formula; space group; theory; resistivity scaling figure of merit ρ0 × λ [10⁻¹⁶ Ω m²]; (ρλ)_min (best transport axis) [10⁻¹⁶ Ω m²]; resistivity–mean free path product along the least favorable axis [10⁻¹⁶ Ω m²]; spin polarization of the current (negative for minority spin) [%]
monoclinic In₇Se₂S₇; No. 12; r²SCAN+rVV10; 34.6; 21.2; 62.0; 0.00
tetragonal Fe₅Ni₄Si₁₈; No. 139; DFT-r2SCAN; 13.7; 13.2; 15.0; 0.00